Computed values

dielectric-dependent range-separated hybrid r²SCAN run on an adatom of As on free-standing monolayer arsenene (buckled honeycomb) finished: stable charge state at midgap Fermi level = 0.00 e, most positive thermodynamically stable charge = 1 e, lowest thermodynamically stable charge state = -1 e
dielectric-dependent range-separated hybrid r²SCAN run on an adatom of S on free-standing monolayer WS2 (2H) under 2% biaxial compression finished: stable charge state at midgap Fermi level = 0.00 e, most positive thermodynamically stable charge = 0.00 e, lowest thermodynamically stable charge state = -1 e
rev-vdW-DF2 run on Ti on an inner site of S in free-standing monolayer TiS3 finished: stable charge state at midgap Fermi level = 1 e
dielectric-dependent range-separated hybrid r²SCAN run on interstitial molybdenum embedded within a suspended 2H-phase MoS₂ monolayer subjected to 2% equibiaxial tension (remark: a charge is only barely stable) finished: stable charge state at midgap Fermi level = 0.00 e, most positive thermodynamically stable charge = 1 e, lowest thermodynamically stable charge state = -1 e
HSE06 run on Sc_W defect in a free-standing 2H-WSe₂ monolayer (remark: a further charge may be stable) finished: stable charge state at midgap Fermi level = -1 e, most positive thermodynamically stable charge = 0.00 e, lowest thermodynamically stable charge state = -2 e
rev-vdW-DF2 run on intralayer interstitial C in free-standing monolayer SnS₂ (1T phase) finished: stable charge state at midgap Fermi level = 1 e
HSE06 run on 1T-PtS₂ (monolayer, free-standing), defect: K adatom finished: stable charge state at midgap Fermi level = 1 e, most positive thermodynamically stable charge = 1 e, lowest thermodynamically stable charge state = 0.00 e
HSE06 run on an adatom of Pt on free-standing monolayer 2H-MoSe2 finished: stable charge state at midgap Fermi level = 0.00 e, sole stable charge state = 0.00 e
HSE06 run on H adatom on free-standing monolayer InSe finished: stable charge state at midgap Fermi level = 1 e, most positive thermodynamically stable charge = 1 e, lowest thermodynamically stable charge state = -1 e
rev-vdW-DF2 run on Au adatom on free-standing penta-PdSe₂ monolayer finished: stable charge state at midgap Fermi level = 0.00 e
r²SCAN+rVV10 run on single Ti adatom on a suspended Sb monolayer with the buckled hexagonal structure finished: stable charge state at midgap Fermi level = 0.00 e
rev-vdW-DF2 run on a vacancy on an outer site of N in free-standing monolayer WSi2N4 finished: stable charge state at midgap Fermi level = -1 e